Simulation summary

SrBaS<sub>2</sub> (No. 129)
functional: HSE06, on r2SCAN+rVV10's cells
HSE06 E<sub>g</sub>(ε<sub>∥</sub> = +1%) − E<sub>g</sub>(ε<sub>∥</sub> = 0): 34 meV

ScTlSe<sub>2</sub> (No. 166)
functional: HSE06, on r2SCAN+rVV10's cells
HSE06 E<sub>g</sub>(ε<sub>∥</sub> = +1%) − E<sub>g</sub>(ε<sub>∥</sub> = 0): 61 meV